Computed values

compound, system, method, remark, result
polar orthorhombic (Pca21) ZrO2 with La on 6.25% of the cation sites and Ta on 6.25% of the cation sites, "stress-free, one quasi-random Zr28La2Ta2O64 cell, single domain, axis 1 the long one and 3 along the polarization as counted from fluorite", DFT-r2SCAN, not checked against measurements, "d33 piezoelectric coefficient -2.6 pm/V; d31 piezoelectric coefficient -5.7 pm/V; d32 piezoelectric coefficient -2.3 pm/V; d15 piezoelectric coefficient -4.5 pm/V; d24 piezoelectric coefficient 9.6 pm/V; d33,f with in-plane substrate clamping, along c -4.89 pm/V"
wurtzite ZnS doped with 25% Cd on the cation sites, "σ = 0, monodomain, single SQS configuration, Zn36Cd12S48", DFT-PBEsol, not checked against measurements, "d33 piezoelectric coefficient 3.3 pm/V; d31 piezoelectric coefficient -2.0 pm/V; d15 piezoelectric coefficient -5.2 pm/V; d33,f with in-plane substrate clamping, along c 1.92 pm/V"
"wurtzite ZnO alloyed with Mg at 25% of cation sites, with Mg filling contiguous (0001) planes in turn", "Zn36Mg12O48 supercell, cell relaxed to zero stress, no domain walls", DFT (LDA), the same calculation in r2SCAN+rVV10 missed its lab check, "d33 piezoelectric coefficient 13.6 pm/V; d31 piezoelectric coefficient -6.3 pm/V; d15 piezoelectric coefficient -12.6 pm/V; d33,f with in-plane substrate clamping, along c 6.73 pm/V"
wurtzite Al0.67Sc0.33N with O on 12.5% of the anion sites and compensating vacancies on 4.17% of the cation sites, "stress-free, one quasi-random Al30Sc16N42O6 cell, single domain", DFT-r2SCAN, the same calculation in r2SCAN+rVV10 missed its lab check, "d33 piezoelectric coefficient 21.1 pm/V; d31 piezoelectric coefficient -7.3 pm/V; d15 piezoelectric coefficient -2.2 pm/V; d33,f with in-plane substrate clamping, along c 12.37 pm/V"
ZrO2 (polar orthorhombic Pca2₁) doped with Sb on 6.25% of the cation sublattice and charge-balanced by vacancies on 1.56% of O sites, "stress-free, one Zr30Sb2O63 SQS, monodomain, 1 = long axis, 3 = polarization direction with fluorite as the nonpolar reference", r²SCAN+rVV10, not checked against measurements, "d33 piezoelectric coefficient -2.1 pm/V; d31 piezoelectric coefficient -2.7 pm/V; d32 piezoelectric coefficient -3.0 pm/V; d15 piezoelectric coefficient -3.4 pm/V; d24 piezoelectric coefficient 8.4 pm/V; d33,f with in-plane substrate clamping, along c -3.96 pm/V"
"polar orthorhombic (Pca21) HfO2 with Ce on 12.5% of the cation sites, with the dopants filling adjacent cation planes in turn, normal to the polar phase's c axis", "stress-free, Hf28Ce4O64 cell, single domain, axis 1 the long one and 3 along the polarization as counted from fluorite", DFT-HSE06, not checked against measurements, "d33 piezoelectric coefficient -1.7 pm/V; d31 piezoelectric coefficient -3.9 pm/V; d32 piezoelectric coefficient -1.8 pm/V; d15 piezoelectric coefficient -3.2 pm/V; d24 piezoelectric coefficient 5.5 pm/V; d33,f with in-plane substrate clamping, along c -3.35 pm/V"
wurtzite Al0.75Sc0.25N with Ca on 2.08% of the cation sites and Hf on 2.08% of the cation sites, "stress-free, one quasi-random Al34Sc12HfCaN48 cell, single domain", DFT-HSE06, the same calculation in r2SCAN+rVV10 missed its lab check, "d33 piezoelectric coefficient 15.7 pm/V; d31 piezoelectric coefficient -5.8 pm/V; d15 piezoelectric coefficient -2.8 pm/V; d33,f with in-plane substrate clamping, along c 9.38 pm/V"
cation-codoped polar orthorhombic ZrO2 containing Lu (6.25% of cation sites) and Nb (6.25% of cation sites), "stress-free, one Zr28Lu2Nb2O64 SQS, monodomain, 1 = long axis, 3 = polarization direction with fluorite as the nonpolar reference", r²SCAN+rVV10, not checked against measurements, "d33 piezoelectric coefficient -2.6 pm/V; d31 piezoelectric coefficient -3.1 pm/V; d32 piezoelectric coefficient -3.1 pm/V; d15 piezoelectric coefficient -3.1 pm/V; d24 piezoelectric coefficient 9.1 pm/V; d33,f with in-plane substrate clamping, along c -4.55 pm/V"